Simulation summary

Compound & Symmetry & Case & Functional & Result & measured \\
\hline
Cd$_2$SeS & P-4m2, #115 & - & Stillinger-Weber (force field) & shear modulus (Hill average) 35.94 GPa; Young's modulus (Hill average) 89.15 GPa; energy of mixing from CdSe and CdS in the F-43m structure 5.056 meV/atom; Poisson's ratio (Hill average) 0.240; longitudinal speed of sound in a polycrystal 4.447 km/s; transverse speed of sound in a polycrystal 2.600 km/s & - \\
Se$_5$S & P1, #1 & Sb-for-Se substitution (site 2 of 5), 4% Sb doping & rev-vdW-DF2 & lattice constant b 6.418 Å; lattice constant c 6.603 Å; mean distance from the doped site to its 2 nearest neighbours 2.684 Å; change in volume per atom 0.117 % & - \\
Mn3CoIr2Ge6 & Cmmm & - & MACE-MPA-0 (machine-learned potential) & bulk modulus 139 GPa & - \\
(010)-oriented TiO$_2$ surface & Pnma, #62 & thickness t = 3.7 Å & DFT-PBEsol & electron affinity 4.29 eV & TiO2 (phase not stated): electron affinity = 4.2 eV (approximate, solar cell photoanode) \\